Simulation summary

LDA run on (100) orthorhombic La3Mn2N5 surface (Immm), 5.4 Å film (remark: not the ground state; doubtful: the cell's symmetry or starting geometry may have kept it from a lower structure) finished: electron work function = 3.58 eV
HSE run on (001) monoclinic CrPd3Au surface (C2/c), 9.0 Å film (remark: not the ground state) finished: electron work function = 4.80 eV
optPBE-vdW run on (001) tetragonal Zr4TaN4 surface (I4/m), 9.2 Å film finished: electron work function = 3.24 eV
MS0 run on WNi2Cu (P4/mmm), (110) surface, 7.5 Å film finished: electron work function = 4.67 eV
HSE run on LaTe2S, neutral La vacancy in a sheet, 32-atom cell (remark: doubtful) finished: electron work function = 5.38 eV
r²SCAN run on (110) tetragonal ScNbCo2 surface (P4/mmm), 8.6 Å film (remark: doubtful) finished: electron work function = 3.96 eV
HSE run on (100) orthorhombic TaPd3 surface (Pmmn), 4.5 Å film finished: electron work function = 5.09 eV
HSE run on (0001) rhombohedral Ta2Nb5 surface (R-3m), 6.6 Å film finished: electron work function = 3.73 eV
MVS run on (110) cubic TiPdNiGa surface (F-43m), 8.5 Å film finished: electron work function = 4.30 eV
r²SCAN run on (11-20) trigonal Ba2Rh surface (P-3m1), 11.1 Å film finished: electron work function = 2.18 eV
GGA-PBEsol run on (100) monoclinic CaZn3Ge2 surface (C2/m), 21.5 Å film finished: electron work function = 4.15 eV
HISS run on (110) tetragonal Sc5Bi4Se surface (I4/mmm), 11.7 Å film finished: electron work function = 3.76 eV